Simulation summary

When CsRbK4O2Cl2 (P4/m) is calculated with DFT (r2SCAN) (remark: doubtful: the cell and its end members may not have kept one structure), the energy of mixing from RbK2OCl and CsK2OCl in the P4/mbm structure is 3.293 meV/atom.